Simulation summary

According to LDA, Na2YBiO4 (P2/m) has a cell volume per atom of 14 Å³ per atom.
According to PBEsol, ZrNi2Si2 (I4/mmm) (+2.4% biaxial strain parallel to (001), zero out-of-plane strain) has a DOS near EF (about ±0.2 eV) of 0.571 states/eV per atom, an elastic strain energy of 17.62 meV atom⁻¹ and a direction-averaged in-plane stress σip (positive for tension) of 8.369 GPa.